{"compound": "InAl3Sb4", "space_group": "P-43m, no. 215", "system": "Be replacing Al (Be_{Al})", "method": "the study of a defect (r2SCAN+rVV10, against HSE06's band edges)", "defect's formation energy in mid-gap, under the growth that favours it [eV]": 0.04}
{"compound": "SrAu4Cd2", "space_group": "I4/mmm, no. 139", "system": "(103) slab", "method": "r²SCAN", "work function [eV]": 3.98}